First-principles data

When HgCd₄Te₅ (space group I4̄) is calculated with r2SCAN+rVV10, the net magnetic moment is 0.00 μB/atom.
When Fe₇(AsO₄)₆ (space group P1̄) is calculated with r2SCAN+U, the formation energy is -1.56 eV/atom.